alpha-alumina, Cr dopant on an Al site (Cr(Al)), total magnetic moment 2 μB for q = +1 and 3 μB for q = 0
functional: r2SCAN + one-dimensional multiphonon theory with HSE06 coupling
remark: from an extrapolated curve; such values missed their lab check badly, and real capture can be far faster
direct nonradiative multiphonon hole capture cross section at T = 300 K, initial charge state 0: 2.2e-16 cm²

gas-phase reaction SnCl2(OiPr)2 → SnCl2(OiPr) + OiPr
functional: r2SCAN-D4//PBE0-D3(BJ)
remark: not checked against measurements
bond strength as the dissociation enthalpy at T = 298 K: 283.8 kJ mol⁻¹